{"compound": "Li3NpN3", "space_group": "Pm-3m", "method": "DFT (r2SCAN)", "calculated direct gap Eg^dir [eV]": 1.14, "calculated band gap with SOC [eV]": 0.99}
{"compound": "Ba2NiH4", "space_group": "C2/c", "method": "hybrid DFT (HSE06)", "calculated direct gap Eg^dir [eV]": 1.39, "calculated band gap with SOC [eV]": 1.30}
{"compound": "Bi5Ru2O12", "space_group": "C2/m, No. 12", "method": "hybrid DFT (HSE06)", "calculated direct gap Eg^dir [eV]": 1.61}
{"compound": "C12H13Br2OP", "space_group": "Cc, No. 9", "method": "hybrid DFT (HSE06)", "calculated direct gap Eg^dir [eV]": 4.53, "calculated band gap with SOC [eV]": 4.50}